Task: estimate the optB86b-vdW result for a NiNbGe(100) slab (space group No. 62) (slab thickness = 9.4 Å).
Answer: density of states within about 0.2 eV of the Fermi level 0.929 states/eV per atom